* Hf4NiSi (space group I422), Au substituting for Ni, 1 in 4: r2SCAN a 6.466 Å, c 5.340 Å, ⟨d$_{NN}$⟩ (dopant site, 10-fold coordination) 2.827 Å, relative variation of the volume per atom 1.978 %
* tetragonal MgLaPt (100) (space group P4/nmm), 10.5 Å film: PBEsol N(E) within ~0.2 eV of E$_{F}$ 0.686 states/eV per atom
* tetragonal YNb$_{2}$Ru$_{3}$ (space group P4/mmm): r2SCAN volume 17 Å³/atom
* triclinic Ag$_{2}$PdSnF$_{8}$ (110) (space group P$\bar{1}$), 7.5 Å film: HSEsol ionisation energy 8.0 eV
* tetragonal La$_{5}$Zn$_{4}$Al (110) (space group P4/mmm), 10.4 Å film: r2SCAN N(E) within ~0.2 eV of E$_{F}$ 0.899 states/eV per atom
* rhombohedral La$_{2}$AsTe (space group R$\bar{3}$m): r2SCAN formation enthalpy -1.9 eV/atom
* hexagonal InGaSTe (space group P$\bar{6}$m2), neutral oxygen in an interstitial position, 32-atom cell, from the pure elements: LDA (remark: doubtful: it includes the strain energy of another functional's geometry) energy of formation -1.3 eV
* rhombohedral Rb$_{3}$SbF$_{6}$ (space group R3), antimony-site hafnium, 1 in 4: HSE06 (remark: doubtful: it includes the strain energy of another functional's geometry) substitution energy E$_{sub}$ -4.6 eV
* rhombohedral Sc$_{3}$GaO$_{6}$ (space group R$\bar{3}$), scandium-site hafnium, 1 in 12: PBEsol computed largest E$_{g}$ near the Fermi energy 4.418 eV, computed electronic gap between occupied and empty levels 0.000 eV
* TiNiCu2 (space group P4/nmm), (001) surface, 10.4 Å film: r2SCAN ⟨d$_{NN}$⟩ 2.523 Å, slab thickness between the outermost nuclei 9.350 Å, minimum distance between any two atoms 2.480 Å
* tetragonal Nb$_{3}$In (110) (space group P4/mmm), 7.2 Å film: r2SCAN N(E) within ~0.2 eV of E$_{F}$ 0.945 states/eV per atom
* tetragonal TiNb$_{2}$Mn$_{3}$ (110) (space group P4/mmm), 4.2 Å film: AM05 (remark: doubtful: it includes the strain energy of another functional's geometry) E$_{surf}$ 2.8 J/m2
* triclinic PdNF (space group P$\bar{1}$), neutral vacant fluorine site, 36-atom cell, from the pure elements: HSE06 (remark: doubtful: it includes the strain energy of another functional's geometry) energy of formation 3.0 eV
* hexagonal SrMgZn (11$\bar{2}$0) (space group P$\bar{6}$m2), 9.6 Å film: r2SCAN WF 3.1 eV
* tetragonal La$_{2}$SbO$_{2}$ (100) (space group I4/mmm), 8.0 Å film: PBEsol (remark: doubtful) WF 3.0 eV
* trigonal InAuSb$_{2}$ (11$\bar{2}$0) (space group P3m1), 4.3 Å film: r2SCAN computed band gap 0.0 eV
* tetragonal TaMo$_{2}$C$_{2}$ (space group P4/mbm): HSE06 computed band gap 0.0 eV
* orthorhombic YTeBr (space group Pmmn), isolated sheet, 1 layer: HSE06+D3 ionisation energy 6.0 eV
* RaCd2As2 (space group P-3m1): PBEsol compression modulus 50 GPa
* orthorhombic pentaniobium trisilicide (space group Fmmm), niobium-site yttrium (site 3 of 3), 1 in 20: HSE06 N(E) within ~0.4 eV of E$_{F}$ 0.289 states/eV per atom
* tetragonal BaAgGaGe$_{2}$ (100) (space group I$\bar{4}$m2), 4.6 Å film: PBEsol E$_{surf}$ 0.8 J/m2
* orthorhombic Ca$_{2}$Pt$_{3}$AlSi$_{4}$ (space group C222): PBEsol a 5.767 Å, length of lattice vector b 5.790 Å, c 10.34 Å
* TiRu6Al5 (space group Cmmm), (010) surface, 12.7 Å film: PBEsol E$_{surf}$ 2.5 J/m2
* tetragonal BeZnGe$_{2}$As$_{4}$ (space group I$\bar{4}$): r2SCAN+D3(BJ)-ATM formation enthalpy -0.2 eV/atom